Simulation summary

- Ba2BiCu4O8 (Cmmm): r2SCAN formation energy from the elements -1.4 eV/atom
- ThAgAsO (P4/nmm): r2SCAN m_e* in the ab plane 0.16 mₑ, c-axis electron effective mass 1.1 mₑ
- C10H8N2O8Se2V2 (P-1): r²SCAN+rVV10 T_N 5.4 K, mean-field ordering temperature 11 K, paramagnetic Curie–Weiss temperature -9.6 K, total magnon bandwidth W_mag 6.5 meV, maximum magnon propagation speed 3.0 km s⁻¹, minimum spin-wave velocity 0.53 km s⁻¹
- BaMnTeO6 (P312): r²SCAN+U Pugh ratio (K/G) 2.21, longitudinal sound velocity 5.62 km s⁻¹, S-wave velocity V_S 2.98 km s⁻¹, average sound velocity 3.34 km s⁻¹, Debye characteristic temperature 406 K, minimum lattice thermal conductivity κ_min 1.1 W/(m·K)
- Ca2Mg(BO3)2 (C2/m): r2SCAN number of 2p electrons per boron atom in filled states 1.1, occupied B 2p band center relative to the valence band maximum -4.55 eV, number of 2p electrons per oxygen atom in filled states 5.2, occupied O 2p band center relative to the valence band maximum -2.77 eV
- BaNiAs2 (Fmm2): r2SCAN number of 4p electrons per arsenic atom in filled states 4.0, centre of gravity of the occupied As 4p states with respect to the Fermi energy -3.07 eV
- LiNd2FeO6 (R-3): r²SCAN+U (remark: 4f levels left out) energy above the convex hull 0.0 meV atom⁻¹, D_calc 6.79 g cm⁻³, net magnetic moment excluding 4f moments 0.00 μB per formula unit
- K4ScPu3Te8 (R-3m): HSE06 calculated bandgap 1.7 eV
- Cs6K3GaSb4 (P63/mmc): r²SCAN+rVV10 shifted to the HSE06 gap calculated absorption onset energy minus bandgap 0.31 eV, direct absorption onset at α = 10 μm⁻¹ 1.98 eV, α_direct at λ = 589 nm 18 per μm, photovoltaic efficiency limit of a 0.5 μm film from direct optical transitions 22.9 %
- C10H18N2O3 (P21): r²SCAN+rVV10 formation energy from the elements -0.3 eV/atom
- ZrAgAuIn (F-43m): r2SCAN unscreened Drude plasma energy 4.87 eV, lowest plasmon energy 12.13 eV, interband absorption onset energy 0.37 eV, α_s (opaque sample) 48 %, VLT (10 nm film) 21 %, average interband contribution to Im(ε) in the 800–2500 nm range 15
- CaGe3Cl8 (Cm): r²SCAN+rVV10 average volume of calcium atoms by Bader partitioning 13.2 Å^3, average volume of germanium atoms by Bader partitioning 18.2 Å^3, average volume of chlorine atoms by Bader partitioning 32.2 Å^3